Computed values

C7Hf3Nb2Ti2 in #44, under an applied pressure of 5 GPa
functional: PBEsol
lattice constant a: 3.148 Å
lattice constant b: 4.456 Å
lattice constant c: 21.99 Å
density: 9.702 g/cm³
mean distance to the nearest neighbour: 2.199 Å
shortest distance from Ti to its first shell of neighbours: 2.150 Å

MoTaW6 in #166
functional: optB88-vdW
remark: doubtful: it includes the strain energy of another functional's geometry
formation energy: -0.05 eV per atom

GeO4Si in #20
functional: PBEsol
lowest optical phonon at the zone centre (negative if imaginary): 58.99 cm⁻¹

As2CoMnV2 in #160, under biaxial strain of -3% in the (11-20) plane
functional: PET-OMat-S (machine-learned potential)
lowest optical phonon at the zone centre (negative if imaginary): 129.1 cm⁻¹

HfO8Zr3 in #215
functional: PBEsol+U
mean electron effective mass: 1.22 electron masses

C2NbSi in #156
functional: MACE-MPA-0 (machine-learned potential)
formation energy: 0.07 eV per atom

MoS8Ta2W in #25
functional: PBE+D3(BJ)
volume: 18.1 Å³ per atom

ZrCoH3 (zirconium cobalt trihydride) in #63, under biaxial strain of +1.5% in the (001) plane
functional: MACE-MPA-0 (machine-learned potential)
volume: 8.0 Å³ per atom